## hexagonal SnMgCa (space group P63mc)
rMS-RPBEl results
near-Fermi-level density of states (DOS, window half-width ≈ 0.2 eV): 0.131 states/eV per atom